Calculated properties

## non-crystalline In–Ga–Zn oxide with [In]:[Ga]:[Zn] = 3:1:1, O atom (bonded to 3 In and 1 Ga; 2.72 Å from the defect) at interstitial H (charge -1; as H on metal; nearest metals In at 1.8 Å, In at 2.2 Å, Ga at 2.9 Å, In at 3.0 Å and Zn at 3.7 Å)
r2SCAN results
remark: not checked against measurements; a learned potential made the glass; usually not the lowest form at this charge; includes a lasting rearrangement of the glass; without the cell's charged background, about 0.2 eV higher per unit of positive charge; with the core hole its sign may differ
initial-state O 1s binding-energy shift (relative to its element's mean in the defect-free film): 0.14 eV
initial-state O 1s binding-energy shift (relative to the same atom without the defect): -0.17 eV

## non-crystalline In–Ga–Zn oxide with [In]:[Ga]:[Zn] = 1:2:1, O atom (bonded to 3 In; 2.97 Å from the defect) at an O vacancy holding one H (charge +1; as H on metal; the missing O was bonded to 1 In, 2 Ga and 1 Zn; nearest metals Ga at 1.8 Å, Ga at 2.1 Å, In at 2.2 Å, Zn at 2.4 Å and Zn at 3.6 Å)
r2SCAN results
remark: not checked against measurements; a learned potential made the glass; without the cell's charged background, about 0.2 eV higher per unit of positive charge; with the core hole its sign may differ
initial-state O 1s binding-energy shift (relative to its element's mean in the defect-free film): -0.25 eV
initial-state O 1s binding-energy shift (relative to the same atom without the defect): -0.11 eV

## InGaZnO$_{4}$ (amorphous, low density, 5.24 g/cm³), O atom (bonded to 2 In, 1 Ga and 1 Zn; 3.32 Å from the defect) at interstitial H (charge -1; as a hydroxyl; nearest metals Ga at 2.5 Å, In at 2.6 Å, In at 2.8 Å, In at 2.8 Å and In at 3.1 Å)
r2SCAN results
remark: not checked against measurements; a learned potential made the glass; metals trap two of the electrons, and in HSE06 such forms are almost never as stable as charge +1; without the cell's charged background, about 0.2 eV higher per unit of positive charge; with the core hole its sign may differ
initial-state O 1s binding-energy shift (relative to its element's mean in the defect-free film): 0.22 eV
initial-state O 1s binding-energy shift (relative to the same atom without the defect): 0.12 eV

## non-crystalline In–Ga–Zn oxide with [In]:[Ga]:[Zn] = 4:2:3, O atom (bonded to 3 In; 2.82 Å from the defect) at an O vacancy holding two H (charge 0; as two H on metals; the missing O was bonded to 3 In; nearest metals In at 1.9 Å, In at 2.2 Å, In at 2.3 Å, Zn at 2.9 Å and Zn at 3.2 Å)
r2SCAN results
remark: not checked against measurements; a learned potential made the glass; with the core hole its sign may differ
initial-state O 1s binding-energy shift (relative to its element's mean in the defect-free film): -0.23 eV
initial-state O 1s binding-energy shift (relative to the same atom without the defect): -0.05 eV

## a-In-Ga-O (cation ratio In:Ga = 3:1), O atom (bonded to 2 In and 2 Ga; 2.90 Å from the defect) at an O vacancy holding one H (charge +1; as H on metal; the missing O was bonded to 2 In and 1 Ga; nearest metals Ga at 1.8 Å, In at 2.6 Å, In at 2.6 Å, Ga at 2.9 Å and In at 3.6 Å)
r2SCAN results
remark: not checked against measurements; a learned potential made the glass; without the cell's charged background, about 0.2 eV higher per unit of positive charge; with the core hole its sign may differ
initial-state O 1s binding-energy shift (relative to its element's mean in the defect-free film): 0.47 eV
initial-state O 1s binding-energy shift (relative to the same atom without the defect): 0.05 eV

## non-crystalline In–Ga–Zn oxide with [In]:[Ga]:[Zn] = 5:1:6, O atom (neighbours Ga at 1.86 Å (which has 4 O), In at 2.12 Å (5 O), In at 2.28 Å (6 O), In at 2.47 Å (5 O); 2.33 Å from the defect) at interstitial H (charge -1; as H on metal; nearest metals In at 1.9 Å, Zn at 1.9 Å, Zn at 2.4 Å, In at 2.5 Å and Ga at 3.2 Å)
r2SCAN results
remark: not checked against measurements; a learned potential made the glass; usually not the lowest form at this charge; without the cell's charged background, about 0.2 eV higher per unit of positive charge; with the core hole its sign may differ
initial-state O 1s binding-energy shift (relative to its element's mean in the defect-free film): 0.17 eV
initial-state O 1s binding-energy shift (relative to the same atom without the defect): -0.45 eV

## non-crystalline In–Ga–Zn oxide with [In]:[Ga]:[Zn] = 4:1:1, O atom (bonded to 3 In; 3.06 Å from the defect) at an O vacancy holding one H (charge +1; as H on metal; the missing O was bonded to 3 In and 1 Ga; nearest metals In at 2.2 Å, In at 2.2 Å, In at 2.3 Å, Ga at 2.4 Å and In at 3.1 Å)
r2SCAN results
remark: not checked against measurements; a learned potential made the glass; without the cell's charged background, about 0.2 eV higher per unit of positive charge; with the core hole its sign may differ
initial-state O 1s binding-energy shift (relative to its element's mean in the defect-free film): -0.44 eV
initial-state O 1s binding-energy shift (relative to the same atom without the defect): 0.04 eV

## non-crystalline In–Ga–Zn oxide with [In]:[Ga]:[Zn] = 1:3:6, O atom (bonded to 1 Ga and 2 Zn; 2.52 Å from the defect) at interstitial H (charge -1; as H on metal; nearest metals Zn at 1.6 Å, Zn at 1.7 Å, Ga at 2.3 Å, Zn at 2.9 Å and Zn at 3.0 Å)
r2SCAN results
remark: not checked against measurements; a learned potential made the glass; usually not the lowest form at this charge; without the cell's charged background, about 0.2 eV higher per unit of positive charge; with the core hole its sign may differ
initial-state O 1s binding-energy shift (relative to its element's mean in the defect-free film): -0.29 eV
initial-state O 1s binding-energy shift (relative to the same atom without the defect): 0.03 eV

## non-crystalline In–Ga–Zn oxide with [In]:[Ga]:[Zn] = 1:1:2, O atom (bonded to 2 In and 1 Ga; to 2 In, 1 Ga and 1 Zn without the defect; 3.10 Å from the defect) at an O vacancy holding two H (charge +2; as one H on metal and a hydroxyl; the missing O was bonded to 1 In and 3 Zn; nearest metals Zn at 2.0 Å, Zn at 2.0 Å, In at 2.1 Å, Zn at 2.4 Å and Zn at 3.6 Å)
r2SCAN results
remark: not checked against measurements; a learned potential made the glass; without the cell's charged background, about 0.2 eV higher per unit of positive charge; with the core hole its sign may differ
initial-state O 1s binding-energy shift (relative to its element's mean in the defect-free film): -0.33 eV
initial-state O 1s binding-energy shift (relative to the same atom without the defect): -0.04 eV

## a-In-Zn-O (cation ratio In:Zn = 2:1), O atom (bonded to 2 In and 2 Zn; 2.43 Å from the defect) at interstitial H (charge +1; as a hydroxyl; nearest metals Zn at 2.4 Å, Zn at 2.5 Å, In at 2.6 Å, In at 2.7 Å and In at 2.9 Å)
r2SCAN results
remark: not checked against measurements; a learned potential made the glass; without the cell's charged background, about 0.2 eV higher per unit of positive charge; with the core hole its sign may differ
initial-state O 1s binding-energy shift (relative to its element's mean in the defect-free film): -0.22 eV
initial-state O 1s binding-energy shift (relative to the same atom without the defect): 0.15 eV

## amorphous In-Ga-Zn oxide (In:Ga:Zn = 1:3:2), O atom (bonded to 2 Ga and 1 Zn; 3.97 Å from the defect) at interstitial H (charge -1; as H on metal; nearest metals Zn at 1.7 Å, Zn at 1.7 Å, Ga at 2.8 Å, Ga at 3.0 Å and Ga at 3.4 Å)
r2SCAN results
remark: not checked against measurements; a learned potential made the glass; usually not the lowest form at this charge; without the cell's charged background, about 0.2 eV higher per unit of positive charge; with the core hole its sign may differ
initial-state O 1s binding-energy shift (relative to its element's mean in the defect-free film): 0.26 eV
initial-state O 1s binding-energy shift (relative to the same atom without the defect): 0.11 eV

## non-crystalline In–Ga–Zn oxide with [In]:[Ga]:[Zn] = 2:1:3, O atom (bonded to 2 In and 2 Zn; to 1 In and 2 Zn without the defect; 3.07 Å from the defect) at interstitial H (charge -1; as H on metal; nearest metals Zn at 1.6 Å, Zn at 1.7 Å, In at 2.9 Å, In at 3.1 Å and Zn at 3.3 Å)
r2SCAN results
remark: not checked against measurements; a learned potential made the glass; usually not the lowest form at this charge; without the cell's charged background, about 0.2 eV higher per unit of positive charge; with the core hole its sign may differ
initial-state O 1s binding-energy shift (relative to its element's mean in the defect-free film): -0.02 eV
initial-state O 1s binding-energy shift (relative to the same atom without the defect): -0.14 eV

## non-crystalline In–Ga–Zn oxide with [In]:[Ga]:[Zn] = 5:1:3, O atom (bonded to 1 In and 3 Zn; 3.59 Å from the defect) at interstitial H (charge -1; as a hydroxyl; nearest metals Ga at 2.4 Å, Ga at 2.5 Å, In at 2.6 Å, Zn at 3.0 Å and In at 3.1 Å)
r2SCAN results
remark: not checked against measurements; a learned potential made the glass; it may ionize in a larger cell; metals trap two of the electrons, and in HSE06 such forms are almost never as stable as charge +1; includes a lasting rearrangement of the glass; without the cell's charged background, about 0.2 eV higher per unit of positive charge; with the core hole its sign may differ
initial-state O 1s binding-energy shift (relative to its element's mean in the defect-free film): 0.54 eV
initial-state O 1s binding-energy shift (relative to the same atom without the defect): 0.01 eV

## amorphous-phase Ga$_{2}$O$_{3}$, O atom (bonded to 3 Ga; to 2 Ga without the defect; 3.04 Å from the defect) at an O vacancy (charge 0; the missing O was bonded to 3 Ga; nearest metals Ga at 1.7 Å, Ga at 1.9 Å, Ga at 3.1 Å, Ga at 3.2 Å and Ga at 3.7 Å)
r2SCAN results
remark: not checked against measurements; a learned potential made the glass; includes a lasting rearrangement of the glass; with the core hole its sign may differ
initial-state O 1s binding-energy shift (relative to its element's mean in the defect-free film): -0.18 eV
initial-state O 1s binding-energy shift (relative to the same atom without the defect): 0.34 eV

## non-crystalline In–Ga–Zn oxide with [In]:[Ga]:[Zn] = 10:1:1, O atom (bonded to 3 In; 2.51 Å from the defect) (the lower in shift of 2 such) at an O vacancy holding two H (charge 0; as two H on metals; the missing O was bonded to 3 In; nearest metals In at 1.7 Å, In at 2.3 Å, In at 2.3 Å, In at 3.1 Å and In at 3.6 Å)
r2SCAN results
remark: not checked against measurements; a learned potential made the glass; with the core hole its sign may differ
initial-state O 1s binding-energy shift (relative to its element's mean in the defect-free film): -0.06 eV
initial-state O 1s binding-energy shift (relative to the same atom without the defect): -0.07 eV

## a-In-Ga-O (cation ratio In:Ga = 1:1), O atom (bonded to 3 In and 1 Ga; 3.60 Å from the defect) at an O vacancy (charge 0; the missing O was bonded to 2 In and 1 Ga; nearest metals In at 1.8 Å, In at 2.3 Å, Ga at 3.0 Å, Ga at 3.1 Å and Ga at 3.3 Å)
r2SCAN results
remark: not checked against measurements; a learned potential made the glass; with the core hole its sign may differ
initial-state O 1s binding-energy shift (relative to its element's mean in the defect-free film): 0.07 eV
initial-state O 1s binding-energy shift (relative to the same atom without the defect): -0.20 eV

## amorphous Ga-Zn oxide (Ga:Zn = 1:1), O atom (bonded to 1 Ga and 2 Zn; to 1 Ga and 3 Zn without the defect; 2.64 Å from the defect) at interstitial H (charge -1; as a hydroxyl; nearest metals Ga at 2.4 Å, Zn at 2.4 Å, Zn at 2.7 Å, Zn at 3.1 Å and Zn at 3.2 Å)
r2SCAN results
remark: not checked against measurements; a learned potential made the glass; metals trap two of the electrons, and in HSE06 such forms are almost never as stable as charge +1; includes a lasting rearrangement of the glass; without the cell's charged background, about 0.2 eV higher per unit of positive charge; with the core hole its sign may differ
initial-state O 1s binding-energy shift (relative to its element's mean in the defect-free film): -0.27 eV
initial-state O 1s binding-energy shift (relative to the same atom without the defect): -0.46 eV

## amorphous In-Zn oxide (In:Zn = 1:3), O atom (bonded to 2 In and 2 Zn; 2.63 Å from the defect) at an O vacancy (charge +2; the missing O was bonded to 4 In; nearest metals In at 2.2 Å, In at 2.5 Å, In at 2.6 Å, In at 2.6 Å and Zn at 2.9 Å)
r2SCAN results
remark: not checked against measurements; a learned potential made the glass; without the cell's charged background, about 0.2 eV higher per unit of positive charge; with the core hole its sign may differ
initial-state O 1s binding-energy shift (relative to its element's mean in the defect-free film): -0.06 eV
initial-state O 1s binding-energy shift (relative to the same atom without the defect): 0.55 eV

## amorphous In-Ga-Zn oxide (In:Ga:Zn = 2:1:1), O atom (neighbours Ga at 1.83 Å (which has 4 O), In at 2.13 Å (5 O), In at 2.16 Å (5 O)), defect-free, quenched sample 7
r2SCAN results
remark: not checked against measurements; a learned potential made the glass
initial-state O 1s binding-energy shift (relative to its element's mean in the defect-free film): -0.20 eV

## amorphous Ga-Zn oxide (Ga:Zn = 1:5), O atom (bonded to 1 Ga and 3 Zn; 3.78 Å from the defect) at interstitial H (charge -1; as a hydroxyl; nearest metals Zn at 2.2 Å, Ga at 2.3 Å, Zn at 2.5 Å, Zn at 2.6 Å and Zn at 2.7 Å)
r2SCAN results
remark: not checked against measurements; a learned potential made the glass; metals trap two of the electrons, and in HSE06 such forms are almost never as stable as charge +1; includes a lasting rearrangement of the glass; without the cell's charged background, about 0.2 eV higher per unit of positive charge; with the core hole its sign may differ
initial-state O 1s binding-energy shift (relative to its element's mean in the defect-free film): 0.10 eV
initial-state O 1s binding-energy shift (relative to the same atom without the defect): -0.17 eV

## amorphous In-Ga-Zn oxide (In:Ga:Zn = 1:4:1), O atom (bonded to 3 Ga; 3.62 Å from the defect) at interstitial H (charge +1; as a hydroxyl; nearest metals In at 2.4 Å, Ga at 2.5 Å, Ga at 2.6 Å, Ga at 2.8 Å and Ga at 3.0 Å)
r2SCAN results
remark: not checked against measurements; a learned potential made the glass; without the cell's charged background, about 0.2 eV higher per unit of positive charge; with the core hole its sign may differ
initial-state O 1s binding-energy shift (relative to its element's mean in the defect-free film): 0.25 eV
initial-state O 1s binding-energy shift (relative to the same atom without the defect): 0.09 eV

## non-crystalline In–Ga–Zn oxide with [In]:[Ga]:[Zn] = 3:2:1, O atom (bonded to 1 In, 1 Ga and 1 Zn; 3.77 Å from the defect) at an O vacancy holding one H (charge -1; as H on metal; the missing O was bonded to 2 In and 1 Zn; nearest metals In at 2.0 Å, Zn at 2.3 Å, In at 2.5 Å, Ga at 2.8 Å and Ga at 3.4 Å)
r2SCAN results
remark: not checked against measurements; a learned potential made the glass; it may ionize in a larger cell; metals trap two of the electrons, and in HSE06 such forms are almost never as stable as charge +1; without the cell's charged background, about 0.2 eV higher per unit of positive charge; with the core hole its sign may differ
initial-state O 1s binding-energy shift (relative to its element's mean in the defect-free film): -0.82 eV
initial-state O 1s binding-energy shift (relative to the same atom without the defect): 0.06 eV

## a-In-Ga-O (cation ratio In:Ga = 1:5), O atom (bonded to 1 In and 2 Ga; 2.70 Å from the defect) at an O vacancy (charge +2; the missing O was bonded to 4 Ga; nearest metals Ga at 2.2 Å, Ga at 2.2 Å, Ga at 2.5 Å, Ga at 2.7 Å and Ga at 3.5 Å)
r2SCAN results
remark: not checked against measurements; a learned potential made the glass; without the cell's charged background, about 0.2 eV higher per unit of positive charge; with the core hole its sign may differ
initial-state O 1s binding-energy shift (relative to its element's mean in the defect-free film): -0.23 eV
initial-state O 1s binding-energy shift (relative to the same atom without the defect): 0.48 eV

## a-In-Ga-O (cation ratio In:Ga = 1:2), O atom (bonded to 2 In and 1 Ga; 3.95 Å from the defect) at interstitial H (charge +1; as a hydroxyl; nearest metals Ga at 2.3 Å, In at 2.5 Å, In at 2.5 Å, Ga at 2.7 Å and Ga at 2.9 Å)
r2SCAN results
remark: not checked against measurements; a learned potential made the glass; without the cell's charged background, about 0.2 eV higher per unit of positive charge; with the core hole its sign may differ
initial-state O 1s binding-energy shift (relative to its element's mean in the defect-free film): -0.44 eV
initial-state O 1s binding-energy shift (relative to the same atom without the defect): 0.20 eV